Computed values

r2SCAN gives Cu3 Sn4 (P-3m1) a cell volume per atom of 20.3 Å3/atom.
PET-OMat-S (machine-learned potential) predicts that ordered Sr1.5Ca1.5Zn (P2/m) has a cell volume per atom of 37.5 Å3/atom.
PBEsol gives Ag2MgSnSe2Te2 (C2) a cell volume per atom of 29.6 Å3/atom.
HSE06 predicts that Sc2ZrNiCu2Al3 (Amm2) has a cell volume per atom of 16.3 Å3/atom.
HSE06 gives Al4 Co5 Sn1 (P4/mmm) (remark: doubtful: the cells may be in different spin or electronic states, so their differences needn't come from the stated change) a cell volume per atom of 11.8 Å3/atom.
HSE06 gives La1 N3 W1 (C2/m) a cell volume per atom of 15.9 Å3/atom.
PET-OMAD-S (machine-learned potential) predicts that Cu3 Ti1 (Fm-3m) has a cell volume per atom of 12.4 Å3/atom.
SCAN+rVV10 predicts that Ag2SiTe3 (Imm2) (-1.5% uniaxial strain along [100]) has a cell volume per atom of 29.3 Å3/atom.
EAM (force field) predicts that Fe1 Ni3 Ti4 (P4/mmm) has a cell volume per atom of 14.1 Å3/atom.
PBEsol predicts that ordered Sn2NTe0.5Se0.5 (P-6m2) has a cell volume per atom of 20.2 Å3/atom.
MACE-MPA-0 (machine-learned potential) predicts that N2 W1 Zn1 (P63mc) (at 5 GPa) has a cell volume per atom of 10.5 Å3/atom.
PBEsol predicts that Ba2 Ga4 Li3 Pd1 (P-4m2) has a cell volume per atom of 22.3 Å3/atom.